Calculations on V₃Mn (#65) with DFT-HSE06 yield an average volume per atom of 12 Å³ per atom.

Calculations on KRb₃BrCl₃F₄ (#38) with DFT (LDA) yield a hole effective mass (harmonic mean over directions) of 2.815 m_e.

Calculations on ordered Ga₀.₇₅Al₀.₂₅Sb (#215) (at 4 GPa) with DFT-r2SCAN yield an a of 6.017 Å, a density ρ of 5.512 g/cc, an average nearest-neighbor distance of 2.604 Å, a distance from aluminum to the closest atom in its first coordination shell of 2.613 Å, a distance from Al to its farthest first-shell neighbor of 2.613 Å and a relative change in volume ΔV/V_0 of -6.236 %.

With PET-OMAD-S (machine-learned potential), we obtain for VW₃N₄ (#38) a formation energy from the elements of -0.6 eV atom⁻¹.

With SG4, we obtain for Cd₄BeS₄Se (#160) a hole effective mass (harmonic mean over directions) of 0.351 m_e.

Calculations on RbMg₄PAs₂ (#123) with DFT-PBEsol (remark: doubtful) yield a static dielectric constant of 15.

With PET-OMat-S (machine-learned potential), we obtain for Ba₂MgInAu₄Zn₄ (#12) an average volume per atom of 24 Å³ per atom.

With OFR2, we obtain for AuIn₃P₂Se₂ (#115) an average volume per atom of 26 Å³ per atom.